## LaScZn8Ga4 (C2/m)
hybrid DFT (HSE06) results
density of states within about 0.4 eV of the Fermi level: 0.264 states/eV per atom
energy of mixing from ScZn4Ga2 and LaZn4Ga2 in the Cmmm structure: 14.82 meV/atom

## trigonal TlCdCrCl6(11-20) surface (P312), d_slab = 9.7 Å
hybrid DFT (HSE06) results
largest spin moment on one atom: 2.881 μB

## orthorhombic H3InNF3 (Aem2)
DFT (PBEsol) results
volume: 10.9 Å³/atom

## orthorhombic BaLa2O4 (Cmcm), neutral La monovacancy (V_La), simulation box of 28 atoms
DFT (PBEsol) results
net spin moment of the cell: 3 μB
largest spin moment on one atom: 0.429 μB

## monoclinic Cd4Hg3Se3Te4 (Cm), neutral Cd monovacancy (V_Cd) (site 3 of 4), 42-atom supercell, elemental reference states
DFT (r2SCAN) results
remark: doubtful
defect formation energy: 3.20 eV

## tetragonal La2Pd4AuSb3 (P-4m2), neutral Au self-interstitial (Au_i), 30-atom supercell, elemental reference states
hybrid DFT (HSE06) results
remark: doubtful: it includes the strain energy of another functional's geometry
defect formation energy: 1.58 eV

## monoclinic ScHf2ZrN4 (P2/m), neutral N monovacancy (V_N) (next to 3 Hf, 1 Sc and 2 Zr), simulation box of 32 atoms
DFT (r2SCAN) results
density of states within about 0.4 eV of the Fermi level: 0.272 states/eV per atom

## monoclinic MoReS3Te (Pm), sheet, 2 layers thick
r²SCAN+D3(BJ) results
remark: doubtful
work function: 3.87 eV

## trigonal MgCd2STe2(11-20) surface (P3m1), d_slab = 8.8 Å
HSEsol results
electron affinity: 3.75 eV

## RuO2 (C2/m), (100) surface, 6.9 Å film
hybrid DFT (HSE06) results
work function: 5.95 eV
lab value: RuO2 (P42/mnm): work function = 4.9 eV

## monoclinic HgZn2S3(110) surface (P2_1), d_slab = 7.6 Å
DFT (PBEsol) results
surface energy: 0.35 J/m2

## hexagonal Mg3Y3IrZn2(10-10) surface (P-62m), d_slab = 18.5 Å
PET-MAD-S 1.6 (machine-learned potential) results
surface energy: 1.18 J/m2

## orthorhombic SrTcO3 (Imma)
TASK results
density of states within about 0.4 eV of the Fermi level: 0.613 states/eV per atom

## trigonal MgBeZn2Te4(11-20) surface (P3m1), d_slab = 4.2 Å
hybrid DFT (HSE06) results
calculated smallest direct gap: 3.825 eV

## rhombohedral NaLi2Rh3S6 (R-3)
DFT (r2SCAN) results
energy of formation: -0.97 eV/atom

## La8Sb4AsS3 (C2/m)
DFT (r2SCAN) results
density: 5.922 g/cm³
mean distance to the nearest neighbour: 3.105 Å
lattice constant a: 15.35 Å
lattice constant b: 8.897 Å
lattice constant c: 8.876 Å
β of the conventional cell: 125.0 °